| crystal | symmetry | case | method | average volume per atom [Å³ per atom] |
|---|---|---|---|---|
| Ba2RuSnO6 | No. 123 | - | DFT-PBEsol | 13.4 |
| Ta2WN3 | No. 174 | -0.75% [0001] uniaxial strain | DFT-PBE | 11.3 |